DFT results

At the rSCAN level, Mg3In2Sn3 [Immm, no. 71] shows a N(E) within ~0.2 eV of E_F of 0.389 states/eV per atom.
According to LDA, Sc2Cu6Ge [C2/m, no. 12] has a N(E) within ~0.2 eV of E_F of 0.536 states/eV per atom.
According to r²SCAN, Ta2Mo5 [R-3m] (+2% biaxial strain in the (10-10) plane) has a lattice constant a of 4.471 angstrom, a unit-cell parameter c of 19.81 angstrom, a crystallographic density D_x of 12.00 g/cm³, an average nearest-neighbor distance of 2.702 angstrom, a smallest first-neighbour distance of tantalum of 2.719 angstrom and a distance from Ta to its farthest first-shell neighbor of 3.221 angstrom.
According to r²SCAN, ordered AlSe0.2S0.8 [Immm, no. 71] has a K_0 of 69 GPa.